Computed values

compound	symmetry	case	theory	remark	result
SiZr2	I4/mcm	0.2 at.% excess Zr	r2SCAN + dilute-defect thermodynamics	this method missed its lab check on diffusion in compounds; a lower path may exist	effective activation energy for Si-vacancy-mediated diffusion in the basal plane at 300 °C (formation + migration) 5.96 eV; apparent basal-plane diffusion activation energy at 300 °C, Si antisite–vacancy complex mechanism, formation plus migration 12.16 eV; apparent basal-plane diffusion activation energy at 300 °C, Zr antisite–vacancy complex mechanism, formation plus migration 5.23 eV; effective activation energy for divacancy-mediated diffusion in the basal plane at 300 °C (formation + migration) 6.29 eV; Q_eff (E_f + Em) for diffusion via Si interstitials, ⊥ c, 300 °C 7.49 eV; Q_eff (E_f + Em) for diffusion via Zr interstitials, ⊥ c, 300 °C 5.56 eV
Si2V	P6222	0.2 at.% excess V	RPBE + dilute-defect thermodynamics	the same calculation in r2SCAN missed its lab check on diffusion in compounds	effective activation energy for Si-vacancy-mediated diffusion in the basal plane at 300 °C (formation + migration) 1.82 eV; Q_eff (E_f + Em) for diffusion via Si interstitials, ⊥ c, 300 °C 5.72 eV
YSi	Cmcm	0.2 at.% excess Y	PBEsol + dilute-defect thermodynamics	the same calculation in r2SCAN missed its lab check on diffusion in compounds	Q_eff (Si vacancy, ∥ c, 300 °C), formation plus migration 1.32 eV; Q_eff (Y vacancy, ∥ c, 300 °C), formation plus migration 6.22 eV; total effective activation energy Qc for diffusion parallel to the c axis by the Y antisite/vacancy defect pair at 300 °C, sum of formation and migration terms 2.40 eV; effective diffusion activation energy, interstitial Y, c direction, 300 °C, including formation and migration contributions 5.63 eV
SiTi	Pnma	0.2 at.% excess Ti	PBEsol + dilute-defect thermodynamics	the same calculation in r2SCAN missed its lab check on diffusion in compounds	Q_eff (E_f + Em) for diffusion via Si vacancies, ∥ a, 300 °C 3.56 eV; Q_eff (E_f + Em) for diffusion via Ti vacancies, ∥ a, 300 °C 7.58 eV; effective activation energy for divacancy-mediated diffusion along the a axis at 300 °C (formation + migration) 5.74 eV; effective activation energy for Si interstitial-mediated diffusion along the a axis at 300 °C (formation + migration) 6.48 eV
SiZr	Cmcm	0.2 at.% excess Zr	RPBE + dilute-defect thermodynamics	the same calculation in r2SCAN missed its lab check on diffusion in compounds	Q_eff (E_f + Em) for diffusion via Si vacancies, ∥ a, 300 °C 3.91 eV; Arrhenius activation energy of Da for the Zr antisite-vacancy pair at 300 °C, including defect formation and migration 3.72 eV; effective activation energy for divacancy-mediated diffusion along the a axis at 300 °C (formation + migration) 5.54 eV; effective activation energy for Si interstitial-mediated diffusion along the a axis at 300 °C (formation + migration) 7.53 eV
Ti5Si3	P63/mcm	0.2 at.% excess Ti	PBEsol + dilute-defect thermodynamics	the same calculation in r2SCAN missed its lab check on diffusion in compounds; a lower path may exist	effective activation energy for Si-vacancy-mediated diffusion in the basal plane at 300 °C (formation + migration) 5.29 eV; apparent basal-plane diffusion activation energy at 300 °C, Si antisite–vacancy complex mechanism, formation plus migration 10.89 eV; apparent basal-plane diffusion activation energy at 300 °C, Ti antisite–vacancy complex mechanism, formation plus migration 4.23 eV; Q_eff (E_f + Em) for diffusion via Si interstitials, ⊥ c, 300 °C 6.95 eV; Q_eff (E_f + Em) for diffusion via Ti interstitials, ⊥ c, 300 °C 4.56 eV